We ran r2SCAN+rVV10//rev-vdW-DF2 on the reaction Ti(CH3CH(CH3)O)4(g) + Si2H6(g) → TiSi2(s) + 4 CH3C(CH3)O(g) + 5 H2(g) (remark: this method missed its lab check, putting depositions too far uphill) and found that its reaction energy (electronic) is 5.69 eV, its reaction Gibbs energy at 200 °C with all gaseous species at partial pressures of 1 bar is 0.25 eV, its reaction Gibbs energy at 300 °C with all gaseous species at partial pressures of 1 bar is -0.72 eV and its reaction Gibbs energy at 400 °C with all gaseous species at partial pressures of 1 bar is -1.69 eV.

When the reaction 31 Ni(tmeda)Cl2(g) + 6 Si2Cl6(g) + 49 H2(g) → Ni31Si12(s) + 31 tmeda(g) + 98 HCl(g) (tmeda: tetramethylethylenediamine) is calculated with RPBE//rev-vdW-DF2 (remark: this method missed its lab check, putting depositions too far uphill), the reaction energy (electronic) is 14.07 eV, the reaction Gibbs energy at 200 °C with all gaseous species at partial pressures of 1 bar is -25.78 eV, the reaction Gibbs energy at 300 °C with all gaseous species at partial pressures of 1 bar is -33.41 eV and the reaction Gibbs energy at 400 °C with all gaseous species at partial pressures of 1 bar is -40.96 eV.

When the reaction Ir(MeCp)(cod)(g) + 7 N2H4(g) → Ir(s) + 14 HCN(g) + 33/2 H2(g) (cod: 1,5-cyclooctadiene) is calculated with r2SCAN+rVV10//rev-vdW-DF2 (remark: this method missed its lab check, putting depositions too far uphill), the reaction energy (electronic) is 19.26 eV, the reaction Gibbs energy at 200 °C with all gaseous species at partial pressures of 1 bar is -0.61 eV, the reaction Gibbs energy at 300 °C with all gaseous species at partial pressures of 1 bar is -3.80 eV and the reaction Gibbs energy at 400 °C with all gaseous species at partial pressures of 1 bar is -7.04 eV.

We ran rev-vdW-DF2 on the reaction Ru(chd)(CO)3(g) → Ru(s) + chd(g) + 3 CO(g) (chd: 1,3-cyclohexadiene) (remark: this method missed its lab check, putting depositions too far uphill) and found that its reaction energy (electronic) is 2.79 eV, its reaction Gibbs energy at 200 °C with all gaseous species at partial pressures of 1 bar is 0.48 eV, its reaction Gibbs energy at 300 °C with all gaseous species at partial pressures of 1 bar is 0.04 eV and its reaction Gibbs energy at 400 °C with all gaseous species at partial pressures of 1 bar is -0.39 eV.

We ran RPBE//rev-vdW-DF2 on the reaction Cu(dmap)2(g) + 4 [AlH(CH3)2]2(g) → CuAl2(s) + 2 Al(dmap)(CH3)2(g) + 4 Al(CH3)3(g) + 4 H2(g) (dmap: 1-dimethylamino-2-propoxide) (remark: this method missed its lab check, putting depositions too far uphill) and found that its reaction energy (electronic) is -2.61 eV, its reaction Gibbs energy at 200 °C with all gaseous species at partial pressures of 1 bar is -6.04 eV, its reaction Gibbs energy at 300 °C with all gaseous species at partial pressures of 1 bar is -6.69 eV and its reaction Gibbs energy at 400 °C with all gaseous species at partial pressures of 1 bar is -7.35 eV.

When the reaction MoCp(CO)2(NO)(g) + 11/3 O3(g) → Mo(s) + 7 CO2(g) + 5/2 H2(g) + 1/2 N2(g) is calculated with RPBE//rev-vdW-DF2 (remark: this method missed its lab check, putting depositions too far uphill), the reaction energy (electronic) is -28.95 eV, the reaction Gibbs energy at 200 °C with all gaseous species at partial pressures of 1 bar is -32.33 eV, the reaction Gibbs energy at 300 °C with all gaseous species at partial pressures of 1 bar is -32.98 eV and the reaction Gibbs energy at 400 °C with all gaseous species at partial pressures of 1 bar is -33.62 eV.

We ran optB88-vdW//rev-vdW-DF2 on the reaction RuH2(PF3)4(g) + 1/2 [AlCl3]2(g) + 1/2 H2(g) → RuAl(s) + 4 PF3(g) + 3 HCl(g) (remark: this method missed its lab check, putting depositions too far uphill) and found that its reaction energy (electronic) is 4.74 eV, its reaction Gibbs energy at 200 °C with all gaseous species at partial pressures of 1 bar is 0.85 eV, its reaction Gibbs energy at 300 °C with all gaseous species at partial pressures of 1 bar is 0.11 eV and its reaction Gibbs energy at 400 °C with all gaseous species at partial pressures of 1 bar is -0.63 eV.

We ran r2SCAN+rVV10//rev-vdW-DF2 on the reaction Co(iPr-amd)2(g) + Si2H6(g) → CoSi2(s) + 2 CH3CCH(g) + 4 CH3CN(g) + C2H4(g) + 8 H2(g) (iPr-amd: N,N'-diisopropylacetamidinate) (remark: this method missed its lab check, putting depositions too far uphill) and found that its reaction energy (electronic) is 10.24 eV, its reaction Gibbs energy at 200 °C with all gaseous species at partial pressures of 1 bar is -0.49 eV, its reaction Gibbs energy at 300 °C with all gaseous species at partial pressures of 1 bar is -2.35 eV and its reaction Gibbs energy at 400 °C with all gaseous species at partial pressures of 1 bar is -4.22 eV.

We ran rev-vdW-DF2 on the reaction Co(iPr-amd)2(g) + Al(CH3)3(g) → CoAl(s) + 2 CH3CN(g) + 13/2 C2H4(g) + 2 HCN(g) + 9/2 H2(g) (iPr-amd: N,N'-diisopropylacetamidinate) (remark: this method missed its lab check, putting depositions too far uphill) and found that its reaction energy (electronic) is 10.05 eV, its reaction Gibbs energy at 200 °C with all gaseous species at partial pressures of 1 bar is -0.65 eV, its reaction Gibbs energy at 300 °C with all gaseous species at partial pressures of 1 bar is -2.54 eV and its reaction Gibbs energy at 400 °C with all gaseous species at partial pressures of 1 bar is -4.42 eV.

When the reaction MoCl4(g) + 3 SiH4(g) → MoSi2(s) + SiCl4(g) + 6 H2(g) is calculated with RPBE//rev-vdW-DF2 (remark: this method missed its lab check, putting depositions too far uphill), the reaction energy (electronic) is -3.46 eV, the reaction Gibbs energy at 200 °C with all gaseous species at partial pressures of 1 bar is -4.74 eV, the reaction Gibbs energy at 300 °C with all gaseous species at partial pressures of 1 bar is -4.98 eV and the reaction Gibbs energy at 400 °C with all gaseous species at partial pressures of 1 bar is -5.23 eV.

When the reaction 2 IrSi(s) + SiH2I2(g) → 1/2 Ir4Si5(s) + 1/2 SiI4(g) + H2(g) is calculated with rev-vdW-DF2 (remark: not checked against measurements), the reaction energy (electronic) is -0.35 eV, the reaction Gibbs energy at 200 °C with all gaseous species at partial pressures of 1 bar is -0.48 eV, the reaction Gibbs energy at 300 °C with all gaseous species at partial pressures of 1 bar is -0.50 eV and the reaction Gibbs energy at 400 °C with all gaseous species at partial pressures of 1 bar is -0.52 eV.

When the reaction 1/4 [CuCl]4(g) + 1/2 N2H4(g) → Cu(s) + 1/2 NHNH(g) + HCl(g) is calculated with RPBE//rev-vdW-DF2 (remark: this method missed its lab check, putting depositions too far uphill), the reaction energy (electronic) is 0.69 eV, the reaction Gibbs energy at 200 °C with all gaseous species at partial pressures of 1 bar is 0.13 eV, the reaction Gibbs energy at 300 °C with all gaseous species at partial pressures of 1 bar is 0.05 eV and the reaction Gibbs energy at 400 °C with all gaseous species at partial pressures of 1 bar is -0.04 eV.

We ran optB88-vdW//rev-vdW-DF2 on the reaction Rh(EtCp)(chd)(g) + 13 (CH3)2NNH2(g) → Rh(s) + 13 CH3NCH2(g) + 13 HCN(g) + 43/2 H2(g) (chd: 1,3-cyclohexadiene) (remark: this method missed its lab check, putting depositions too far uphill) and found that its reaction energy (electronic) is 22.27 eV, its reaction Gibbs energy at 200 °C with all gaseous species at partial pressures of 1 bar is -7.43 eV, its reaction Gibbs energy at 300 °C with all gaseous species at partial pressures of 1 bar is -12.31 eV and its reaction Gibbs energy at 400 °C with all gaseous species at partial pressures of 1 bar is -17.26 eV.

When the reaction Rh(C2H4)2Cp(g) → Rh(s) + 23/4 C(s) + 13/4 CH4(g) is calculated with r2SCAN+rVV10//rev-vdW-DF2 (remark: this method missed its lab check, putting depositions too far uphill), the reaction energy (electronic) is -4.85 eV, the reaction Gibbs energy at 200 °C with all gaseous species at partial pressures of 1 bar is -6.12 eV, the reaction Gibbs energy at 300 °C with all gaseous species at partial pressures of 1 bar is -6.36 eV and the reaction Gibbs energy at 400 °C with all gaseous species at partial pressures of 1 bar is -6.59 eV.

When the reaction 7 Al(CH3CH(CH2)CH3)3(g) + Ti(CH3)2Cp2(g) → Al3Ti(s) + 2 Al(CH3CH(CH2)CH3)2(CH3)(g) + 2 AlCp(g) + 17 CH3C(CH2)CH3(g) + 17/2 H2(g) is calculated with RPBE//rev-vdW-DF2 (remark: this method missed its lab check, putting depositions too far uphill), the reaction energy (electronic) is 8.74 eV, the reaction Gibbs energy at 200 °C with all gaseous species at partial pressures of 1 bar is -9.28 eV, the reaction Gibbs energy at 300 °C with all gaseous species at partial pressures of 1 bar is -12.49 eV and the reaction Gibbs energy at 400 °C with all gaseous species at partial pressures of 1 bar is -15.71 eV.

When the net deposition reaction WCl$_5$ (g) + 13⁄2 SiHCl$_3$ (g) -> WSi$_2$ (s) + 9⁄2 SiCl$_4$ (g) + 13⁄2 HCl (g) is calculated with r2SCAN+rVV10//rev-vdW-DF2 (remark: this method missed its lab check, putting depositions too far uphill), the reaction energy (electronic) is 0.94 eV, the reaction Gibbs energy at 200 °C with all gaseous species at partial pressures of 1 bar is -0.78 eV, the reaction Gibbs energy at 300 °C with all gaseous species at partial pressures of 1 bar is -1.11 eV and the reaction Gibbs energy at 400 °C with all gaseous species at partial pressures of 1 bar is -1.44 eV.

We ran r2SCAN+rVV10//rev-vdW-DF2 on the reaction Al(CH3)3(g) → 1/4 Al4C3(s) + 9/4 CH4(g) (remark: this method missed its lab check, putting depositions too far uphill) and found that its reaction energy (electronic) is -1.71 eV, its reaction Gibbs energy at 200 °C with all gaseous species at partial pressures of 1 bar is -2.04 eV, its reaction Gibbs energy at 300 °C with all gaseous species at partial pressures of 1 bar is -2.11 eV and its reaction Gibbs energy at 400 °C with all gaseous species at partial pressures of 1 bar is -2.17 eV.

When the reaction Ni(iPr-dad)2(g) + 1/2 Si2Cl6(g) + 3/2 H2(g) → NiSi(s) + 4 CH3C(CH2)NH2(g) + 2 C2H2(g) + 3 HCl(g) (iPr-dad: 1,4-diisopropyl-1,4-diazabutadiene) is calculated with r2SCAN+rVV10//rev-vdW-DF2 (remark: this method missed its lab check, putting depositions too far uphill), the reaction energy (electronic) is 7.82 eV, the reaction Gibbs energy at 200 °C with all gaseous species at partial pressures of 1 bar is 2.33 eV, the reaction Gibbs energy at 300 °C with all gaseous species at partial pressures of 1 bar is 1.27 eV and the reaction Gibbs energy at 400 °C with all gaseous species at partial pressures of 1 bar is 0.21 eV.

When the reaction 2 RuSi(s) + SiH4(g) → Ru2Si3(s) + 2 H2(g) is calculated with RPBE//rev-vdW-DF2 (remark: not checked against measurements), the reaction energy (electronic) is -0.56 eV, the reaction Gibbs energy at 200 °C with all gaseous species at partial pressures of 1 bar is -1.05 eV, the reaction Gibbs energy at 300 °C with all gaseous species at partial pressures of 1 bar is -1.14 eV and the reaction Gibbs energy at 400 °C with all gaseous species at partial pressures of 1 bar is -1.23 eV.

We ran rev-vdW-DF2 on the reaction 1/2 NiSi(s) + Si2Cl6(g) → 1/2 NiSi2(s) + 3/2 SiCl4(g) (remark: not checked against measurements) and found that its reaction energy (electronic) is -0.10 eV, its reaction Gibbs energy at 200 °C with all gaseous species at partial pressures of 1 bar is -0.37 eV, its reaction Gibbs energy at 300 °C with all gaseous species at partial pressures of 1 bar is -0.42 eV and its reaction Gibbs energy at 400 °C with all gaseous species at partial pressures of 1 bar is -0.46 eV.

When the reaction 3 Mo(C6H6)2(g) + 6 SiH2Cl2(g) → Mo3Si(s) + 6 C6H6(g) + SiCl4(g) + 4 SiCl2(g) + 6 H2(g) is calculated with optB88-vdW//rev-vdW-DF2 (remark: this method missed its lab check, putting depositions too far uphill), the reaction energy (electronic) is -0.38 eV, the reaction Gibbs energy at 200 °C with all gaseous species at partial pressures of 1 bar is -6.01 eV, the reaction Gibbs energy at 300 °C with all gaseous species at partial pressures of 1 bar is -7.09 eV and the reaction Gibbs energy at 400 °C with all gaseous species at partial pressures of 1 bar is -8.18 eV.

We ran r2SCAN+rVV10//rev-vdW-DF2 on the reaction RuSi(s) + RuCl4(g) → 2 Ru(s) + SiCl4(g) (remark: this method missed its lab check, putting depositions too far uphill) and found that its reaction energy (electronic) is -3.68 eV, its reaction Gibbs energy at 200 °C with all gaseous species at partial pressures of 1 bar is -3.49 eV, its reaction Gibbs energy at 300 °C with all gaseous species at partial pressures of 1 bar is -3.46 eV and its reaction Gibbs energy at 400 °C with all gaseous species at partial pressures of 1 bar is -3.42 eV.

When the reaction Ta((CH3)3CN)(N(CH3)2)3(g) → Ta(s) + CH3C(CH2)CH3(g) + 3 CH3NCH2(g) + 2 H2(g) + 1/2 N2(g) is calculated with rev-vdW-DF2 (remark: this method missed its lab check, putting depositions too far uphill), the reaction energy (electronic) is 5.70 eV, the reaction Gibbs energy at 200 °C with all gaseous species at partial pressures of 1 bar is 1.04 eV, the reaction Gibbs energy at 300 °C with all gaseous species at partial pressures of 1 bar is 0.22 eV and the reaction Gibbs energy at 400 °C with all gaseous species at partial pressures of 1 bar is -0.60 eV.

When the reaction [ScI3]2(g) → 2 ScI3(s) is calculated with r2SCAN+rVV10//rev-vdW-DF2 (remark: this method missed its lab check, putting depositions too far uphill), the reaction energy (electronic) is -3.03 eV, the reaction Gibbs energy at 200 °C with all gaseous species at partial pressures of 1 bar is -1.89 eV, the reaction Gibbs energy at 300 °C with all gaseous species at partial pressures of 1 bar is -1.67 eV and the reaction Gibbs energy at 400 °C with all gaseous species at partial pressures of 1 bar is -1.45 eV.

When the reaction 3 Ir(acac)3(g) + 10 SiH3Cl(g) → Ir3Si5(s) + 9/2 CH3CHCH2(g) + 5 SiCl2(g) + 9 CH2CO(g) + 9/2 C2H4(g) + 9/2 CO2(g) + 15 H2(g) (acac: acetylacetonate) is calculated with rev-vdW-DF2 (remark: this method missed its lab check, putting depositions too far uphill), the reaction energy (electronic) is 15.93 eV, the reaction Gibbs energy at 200 °C with all gaseous species at partial pressures of 1 bar is -7.74 eV, the reaction Gibbs energy at 300 °C with all gaseous species at partial pressures of 1 bar is -12.14 eV and the reaction Gibbs energy at 400 °C with all gaseous species at partial pressures of 1 bar is -16.52 eV.

When the reaction 5 Ni(CH2CHCH2)2(g) + 3/2 [AlCl3]2(g) → Ni5Al3(s) + 11/2 C2H4(g) + 19/2 C2H2(g) + 9 HCl(g) is calculated with optB88-vdW//rev-vdW-DF2 (remark: this method missed its lab check, putting depositions too far uphill), the reaction energy (electronic) is 25.71 eV, the reaction Gibbs energy at 200 °C with all gaseous species at partial pressures of 1 bar is 11.53 eV, the reaction Gibbs energy at 300 °C with all gaseous species at partial pressures of 1 bar is 8.93 eV and the reaction Gibbs energy at 400 °C with all gaseous species at partial pressures of 1 bar is 6.33 eV.

When the reaction Ni(iPr-dad)2(g) + 25/2 AlH(CH3)2(g) → NiAl(s) + 23/2 AlH2(CH3)(g) + 17/2 CH3CCH(g) + 4 HCN(g) + 12 H2(g) (iPr-dad: 1,4-diisopropyl-1,4-diazabutadiene) is calculated with RPBE//rev-vdW-DF2 (remark: this method missed its lab check, putting depositions too far uphill), the reaction energy (electronic) is 29.37 eV, the reaction Gibbs energy at 200 °C with all gaseous species at partial pressures of 1 bar is 10.47 eV, the reaction Gibbs energy at 300 °C with all gaseous species at partial pressures of 1 bar is 7.36 eV and the reaction Gibbs energy at 400 °C with all gaseous species at partial pressures of 1 bar is 4.27 eV.

We ran rev-vdW-DF2 on the reaction 2 Co(EtCp)2(g) + 9 Al(CH3)3(g) + 47/2 H2(g) → Co2Al9(s) + 14 C2H4(g) + 27 CH4(g) (remark: this method missed its lab check, putting depositions too far uphill) and found that its reaction energy (electronic) is -17.88 eV, its reaction Gibbs energy at 200 °C with all gaseous species at partial pressures of 1 bar is -17.80 eV, its reaction Gibbs energy at 300 °C with all gaseous species at partial pressures of 1 bar is -18.47 eV and its reaction Gibbs energy at 400 °C with all gaseous species at partial pressures of 1 bar is -19.00 eV.

When the reaction CoCp2(g) → Co(s) + 15/2 C(s) + 5/2 CH4(g) is calculated with rev-vdW-DF2 (remark: this method missed its lab check, putting depositions too far uphill), the reaction energy (electronic) is -5.00 eV, the reaction Gibbs energy at 200 °C with all gaseous species at partial pressures of 1 bar is -5.66 eV, the reaction Gibbs energy at 300 °C with all gaseous species at partial pressures of 1 bar is -5.79 eV and the reaction Gibbs energy at 400 °C with all gaseous species at partial pressures of 1 bar is -5.90 eV.

When the reaction Ir(acac)(CO)2(g) + 2 AlI3(g) → IrAl(s) + Al(acac)I2(g) + 2 CO(g) + 2 I2(g) (acac: acetylacetonate) is calculated with optB88-vdW//rev-vdW-DF2 (remark: this method missed its lab check, putting depositions too far uphill), the reaction energy (electronic) is 0.88 eV, the reaction Gibbs energy at 200 °C with all gaseous species at partial pressures of 1 bar is -0.33 eV, the reaction Gibbs energy at 300 °C with all gaseous species at partial pressures of 1 bar is -0.56 eV and the reaction Gibbs energy at 400 °C with all gaseous species at partial pressures of 1 bar is -0.79 eV.

When the reaction IrCp(CO)2(g) + SiHCl3(g) + 3/2 H2(g) → IrSi(s) + CpH(g) + 2 CO(g) + 3 HCl(g) is calculated with RPBE//rev-vdW-DF2 (remark: this method missed its lab check, putting depositions too far uphill), the reaction energy (electronic) is 2.05 eV, the reaction Gibbs energy at 200 °C with all gaseous species at partial pressures of 1 bar is 0.24 eV, the reaction Gibbs energy at 300 °C with all gaseous species at partial pressures of 1 bar is -0.12 eV and the reaction Gibbs energy at 400 °C with all gaseous species at partial pressures of 1 bar is -0.48 eV.

When the reaction 74/7 Ni2Si(s) + Ni(CO)4(g) → 5/7 Ni31Si12(s) + 2 SiO2(s) + 4 C(s) is calculated with optB88-vdW//rev-vdW-DF2 (remark: this method missed its lab check, putting depositions too far uphill), the reaction energy (electronic) is -10.30 eV, the reaction Gibbs energy at 200 °C with all gaseous species at partial pressures of 1 bar is -8.54 eV, the reaction Gibbs energy at 300 °C with all gaseous species at partial pressures of 1 bar is -8.20 eV and the reaction Gibbs energy at 400 °C with all gaseous species at partial pressures of 1 bar is -7.86 eV.